First-principles data

At the LAK on r2SCAN geometries level, an O atom (bonded to 1 In, 1 Ga and 1 Zn at 1.80 to 2.09 Å) in In-Ga-Zn oxide (amorphous, 1:1:4 metal atomic ratio) (sample 5, generated by quenching, no defect introduced) (remark: such values missed their lab check; a learned potential made the glass) shows an oxygen-17 quadrupolar coupling C_Q of 3.18 MHz.
At the HSE06 on r2SCAN geometries level, an O atom (bonded to 2 Ga and 1 Zn; 3.85 Å from the defect) at interstitial H (charge -1; as H on metal; nearest metals Zn at 1.6 Å, Zn at 1.7 Å, Zn at 2.0 Å, Zn at 2.7 Å and Zn at 3.4 Å) in amorphous Ga-Zn oxide (Ga:Zn = 1:2) (remark: such values missed their lab check; a learned potential made the glass; usually not the lowest form at this charge) shows an oxygen-17 quadrupolar coupling C_Q of 5.97 MHz.